Computed values

| Compound | Space group | System | Functional | Remark | Result |
|---|---|---|---|---|---|
| In2PAs | I-42d | (110) surface, 8.4 Å film | DFT (PBEsol) | - | ionization energy 5.07 eV |
| In₃As₂Sb | I4̄m2, no. 119 | - | r2SCAN meta-GGA | - | volume 30.7 Å³ per atom |
| Bi3Se4 | - | sheet | DFT (PBE) | - | lattice constant a 4.343 Å; height between the outermost atoms 10.13 Å |
| ordered Hf₀.₆Zr₀.₄N (100) | C2/m, no. 12 | t_film = 18.6 Å | PET-MAD-S 1.6 (machine-learned potential) | - | surface energy 2.60 J/m² |
| WMoC | P3m1 | (11-20) surface, 4.5 Å film | DFT (PBEsol) | - | mean distance to the nearest neighbour 2.049 Å; distance between the film's outermost nuclei 3.207 Å; shortest distance between two atoms 2.013 Å |
| SnGe₃HfSiN₈ | Pm, no. 6 | - | PET-MAD-S 1.6 (machine-learned potential) | - | formation energy -0.46 eV per atom |
| FeGeSi | Ima2, no. 46 | - | DFT (PBEsol) | - | density of states within about 0.2 eV of the Fermi level 0.469 states/eV per atom; spin polarisation near the Fermi level -29.56 %; largest spin moment on one atom 1.054 μB |
| ordered Hf₀.₂₅Ti₀.₇₅O₂ | I4̄2m, no. 121 | - | DFT (PBEsol) | - | density 6.216 g/cm³; mean distance to the nearest neighbour 1.897 Å; lattice constant a 4.834 Å; lattice constant c 10.29 Å; mean distance from Ti to its 4 nearest neighbours 1.893 Å |
| AgCo3 | Pm-3m | (111) surface, 6.4 Å film | DFT (PBE) | - | mean distance to the nearest neighbour 2.469 Å; distance between the film's outermost nuclei 4.678 Å; shortest distance between two atoms 2.392 Å |
| InAlAsSb | R3m | neutral Al-on-In antisite, 28-atom cell | DFT (PBE) | - | computed gap between filled and empty levels 0.000 eV |
| BaMgSe2 | R-3m | Bi substituting for Se, 1 in 14 | AM05 | doubtful: it includes the strain energy of another functional's geometry | substitution energy 3.28 eV |
| ordered Hf₀.₇₅Zr₀.₂₅Se₂ | C2/m, no. 12 | nanosheet, 1L nanosheet | DFT-LDA | - | electron affinity 5.32 eV |